DFT results

compound & case & theory & remark & Arrhenius E$_{a}$ for molecular desorption at 250 °C [eV] & log10 k$_{des}$ (k$_{des}$ in s⁻¹) for desorption of the intact molecule at 150 °C & log10 k$_{des}$ (k$_{des}$ in s⁻¹) for desorption of the intact molecule at 250 °C & log10 k$_{des}$ (k$_{des}$ in s⁻¹) for desorption of the intact molecule at 350 °C & log10 k$_{des}$ (k$_{des}$ in s⁻¹) for desorption of the intact molecule at 450 °C \\
\hline
amorphous SiO2 with 4.1 OH per nm² & AlCl3 adsorbed, 1.45 nm² cell & transition-state theory on HSE06-D3(BJ)//r2SCAN+rVV10 & not checked against measurements; one patch of a glass that a learned potential made; the reference surface relaxed to a lower form; the slab has a lower form & 1.83 & -4.7 & -0.5 & 2.3 & 4.4 \\